CsBrF₆ [R3̄m, #166], (112̄0) surface plane, 5.8 Å thick film by PBEsol+D3 → CBM depth below vacuum 4.03 eV
K3NbO2S2 [Fmm2], (110) surface, 17.2 Å film by HISS → CBM depth below vacuum 2.11 eV
KCNS, slab model of the (010) surface, approximately 13 Å thick, with Se on the outermost S sites by DFT-PBEsol → CBM depth below vacuum 1.95 eV
Ge3Si [Pmm2], (010) surface, 13.0 Å film, hydrogen-capped by DFT-PBEsol → CBM depth below vacuum 3.89 eV